r2SCAN+rVV10 gives Cr₂GeSe₄ (space group C2/m, #12) a volume of 21.3 Å³/atom.
r2SCAN gives Ti₄Mg₂C₃O₃ (space group P3̄m1, #164) a resistivity at 300 K of 30.0 μΩ cm.
r2SCAN+rVV10 predicts that YSr₃SbTe₃ (space group P4/mmm, #123) has a density of 5.10 g/cm³, an energy above competing phases of 69 meV/atom and a cohesive energy of 4.37 eV/atom.
r2SCAN+U predicts that InCoAc₂O₆ (space group R3̄, #148) has a magnetic moment of 0.00 μB/atom.